gaseous SiCl2(PH3), name: dichloro(phosphine)silicon by ωB97M-V without VV10//ωB97X-D3(BJ) (remark: not checked against measurements) => mean static electronic polarisability 13.6 Å³
gaseous Al(iPr)2, name: diisopropylaluminium by ωB97M-V without VV10//ωB97X-D3(BJ) (remark: not checked against measurements) => mean static electronic polarisability 18.0 Å³
gaseous In(NMe3), name: (trimethylamine)indium by ωB97M-V without VV10//ωB97X-D3(BJ) (remark: not checked against measurements) => mean static electronic polarisability 19.4 Å³
gaseous GeCl2(NMe2), name: dichloro(dimethylamido)germanium by ωB97M-V without VV10//ωB97X-D3(BJ) (remark: not checked against measurements) => mean static electronic polarisability 15.3 Å³